First-principles data

At the DFT (PBEsol) level, triclinic InGa<sub>3</sub>Al<sub>2</sub>AsSb<sub>5</sub> (space group P1, #1) shows a formation energy referenced to the C2 phases of Ga<sub>4</sub>Al<sub>2</sub>AsSb<sub>5</sub> and In<sub>4</sub>Al<sub>2</sub>AsSb<sub>5</sub> of 7.598 meV per atom.